gas-phase electron-impact dissociative ionization e + CHClI$_2$ → CHClI⁺ + I + 2e by CCSD(T)//ωB97X-D3(BJ) → thermochemical threshold at 0 K 9.84 eV
dissociative electron attachment to gas-phase SnF$_3$(NH$_2$) yielding F⁻ and SnF$_2$(NH$_2$) by ωB97M-V//ωB97X-D3(BJ) (remark: not checked against measurements) → thermochemical threshold at 0 K 1.31 eV
gas-phase dissociative ionization e⁻ + SnMe3(NH2) → SnMe2(NH2) + CH3⁺ + 2 e⁻ by CCSD(T)//ωB97X-D3(BJ) (remark: not checked against measurements) → thermochemical threshold at 0 K 12.71 eV
gas-phase dissociative ionization e⁻ + AlMe(acac) → Al(acac)⁺ + CH3 + 2 e⁻, acac: acetylacetonato by PBE0-D3(BJ)//ωB97X-D3(BJ) (remark: not checked against measurements) → thermochemical threshold at 0 K 8.66 eV
the gas-phase dissociative ionization e⁻ + W(CO)5(NCMe) → W(CO)4(NCMe) + CO⁺ + 2 e⁻, NCMe: acetonitrile by B2GP-PLYP-D3(BJ)//ωB97X-D3(BJ) (remark: not checked against measurements) → thermochemical threshold at 0 K 15.94 eV
dipolar dissociation (DD) channel e⁻ + MoO$_2$Cl$_2$(AsH$_3$) → Cl⁻ + [MoO$_2$Cl(AsH$_3$)]⁺ + e⁻ (gas phase) by ωB97M-V//ωB97X-D3(BJ) (remark: not checked against measurements) → thermochemical threshold at 0 K 7.35 eV
the gas-phase ion-pair formation e⁻ + Hf(OEt)4 → Hf(OEt)3⁺ + OEt⁻ + e⁻ by B2GP-PLYP-D3(BJ)//ωB97X-D3(BJ) (remark: not checked against measurements) → thermochemical threshold at 0 K 9.31 eV
gas-phase dissociative electron attachment e⁻ + SiF3(dmp) → SiF3 + dmp⁻, dmp: 3-dimethylaminopropyl by PBE0-D3(BJ)//ωB97X-D3(BJ) (remark: not checked against measurements) → thermochemical threshold at 0 K 4.34 eV
dipolar dissociation (DD) channel e⁻ + TiHCl$_2$ → Cl⁻ + [TiHCl]⁺ + e⁻ (gas phase) by CCSD(T)//ωB97X-D3(BJ) (remark: not checked against measurements) → thermochemical threshold at 0 K 9.03 eV
gas-phase electron-impact dissociative ionization e + IrH(PF$_3$)$_3$ → Ir(PF$_3$)$_3$⁺ + H + 2e by ωB97M-V//ωB97X-D3(BJ) (remark: not checked against measurements) → thermochemical threshold at 0 K 10.95 eV
reaction TaOF(g) + e⁻ → TaO⁻(g) + F(g) by CCSD(T)//ωB97X-D3(BJ) (remark: not checked against measurements) → thermochemical threshold at 0 K 4.98 eV
gas-phase dissociative ionization e⁻ + Al(allyl)Me2 → AlMe2⁺ + allyl + 2 e⁻ by ωB97M-V//ωB97X-D3(BJ) (remark: not checked against measurements) → thermochemical threshold at 0 K 9.03 eV
dissociative electron attachment to gas-phase GaCl$_2$(NH$_2$) yielding Cl⁻ and GaCl(NH$_2$) by CCSD(T)//ωB97X-D3(BJ) (remark: not checked against measurements) → thermochemical threshold at 0 K 0.85 eV
dissociative electron attachment to gas-phase HfI yielding I⁻ and Hf by ωB97M-V//ωB97X-D3(BJ) (remark: not checked against measurements; an atom's spin-orbit lowering may be too small) → thermochemical threshold at 0 K 0.41 eV
gas-phase dissociative ionization e⁻ + SnMeF → SnMe + F⁺ + 2 e⁻ by CCSD(T)//ωB97X-D3(BJ) (remark: not checked against measurements) → thermochemical threshold at 0 K 22.43 eV
the gas-phase ion-pair formation e⁻ + Cr(OH)2 → Cr(OH)⁺ + OH⁻ + e⁻ by r²SCAN-D4//ωB97X-D3(BJ) (remark: not checked against measurements) → thermochemical threshold at 0 K 10.27 eV
the gas-phase dissociative electron attachment e⁻ + (SiMe2OMe)2O → CH3OSi(CH3)2OSi(CH3)2OCH2⁻ (rearranged) + H, parent molecule: 1,3-dimethoxytetramethyldisiloxane by ωB97M-V//ωB97X-D3(BJ) (remark: not checked against measurements) → thermochemical threshold at 0 K 2.54 eV
the gas-phase dissociative ionization e⁻ + n-C3F7OCF=CF2 → CF3CFCF2OCFCF2⁺ (rearranged) + F + 2 e⁻, parent molecule: perfluoro(propyl vinyl ether) by ωB97M-V//ωB97X-D3(BJ) (remark: a ground state's spin is unsure) → thermochemical threshold at 0 K 14.00 eV
gas-phase dissociative electron attachment e⁻ + Si(nPr)(OMe)2 → Si(OMe)2 + nPr⁻ by CCSD(T)//ωB97X-D3(BJ) (remark: not checked against measurements) → thermochemical threshold at 0 K 1.56 eV
the gas-phase dissociative electron attachment e⁻ + Li(allyl) → Li + allyl⁻ by B2GP-PLYP-D3(BJ)//ωB97X-D3(BJ) (remark: not checked against measurements) → thermochemical threshold at 0 K 1.66 eV
dissociative electron attachment to gas-phase RuO$_2$Cl$_2$ yielding O⁻ and RuOCl$_2$ by PBE0-D3(BJ)//ωB97X-D3(BJ) (remark: not checked against measurements; a ground state's spin is unsure) → thermochemical threshold at 0 K 2.24 eV
the gas-phase ion-pair formation e⁻ + AlF → Al⁺ + F⁻ + e⁻ by B2GP-PLYP-D3(BJ)//ωB97X-D3(BJ) (remark: not checked against measurements) → thermochemical threshold at 0 K 9.42 eV
OH⁻ + SbO$_2$ fragmentation channel in DEA to gaseous SbO$_2$(OH) by B2GP-PLYP-D3(BJ)//ωB97X-D3(BJ) (remark: not checked against measurements) → thermochemical threshold at 0 K 1.16 eV
the gas-phase dissociative electron attachment e⁻ + ReOF2 → ReOF + F⁻ by B2GP-PLYP-D3(BJ)//ωB97X-D3(BJ) (remark: not checked against measurements) → thermochemical threshold at 0 K 2.14 eV
gas-phase dissociative ionization e⁻ + PMe2Ph → PMePh + CH3⁺ + 2 e⁻ by r²SCAN-D4//ωB97X-D3(BJ) (remark: not checked against measurements) → thermochemical threshold at 0 K 12.79 eV
gas-phase dissociative electron attachment e⁻ + Si(CH2tBu)F3 → SiF3 + CH2tBu⁻ by r²SCAN-D4//ωB97X-D3(BJ) (remark: not checked against measurements) → thermochemical threshold at 0 K 3.95 eV
dipolar dissociation (DD) channel e⁻ + GeF$_2$ → F⁻ + [GeF]⁺ + e⁻ (gas phase) by CCSD(T)//ωB97X-D3(BJ) (remark: not checked against measurements) → thermochemical threshold at 0 K 9.82 eV
the gas-phase dissociative ionization e⁻ + Hthd → (CH3)2CC(OH)CHC(O)C(CH3)3⁺ (rearranged) + CH3 + 2 e⁻, parent molecule: 2,2,6,6-tetramethyl-3,5-heptanedione (enol) by B2GP-PLYP-D3(BJ)//ωB97X-D3(BJ) (remark: this method's mean absolute error is over its lab check's limit) → thermochemical threshold at 0 K 8.77 eV
the gas-phase ion-pair formation e⁻ + ZrCl(NH2)3 → Zr(NH2)3⁺ + Cl⁻ + e⁻ by B2GP-PLYP-D3(BJ)//ωB97X-D3(BJ) (remark: not checked against measurements) → thermochemical threshold at 0 K 7.50 eV
e + FeCl → Fe+ + Cl- + e (ion-pair production, gas phase) by ωB97M-V//ωB97X-D3(BJ) (remark: not checked against measurements; a ground state's spin is unsure) → thermochemical threshold at 0 K 7.82 eV
gas-phase dissociative electron attachment e⁻ + RuCp(CO)2 → RuCp(CO)⁻ + CO by B2GP-PLYP-D3(BJ)//ωB97X-D3(BJ) (remark: not checked against measurements) → thermochemical threshold at 0 K 1.12 eV
gas-phase ion-pair formation e⁻ + Hf(NMe2)2(OMe) → Hf(NMe2)2⁺ + OCH3⁻ + e⁻ by B2GP-PLYP-D3(BJ)//ωB97X-D3(BJ) (remark: not checked against measurements) → thermochemical threshold at 0 K 9.22 eV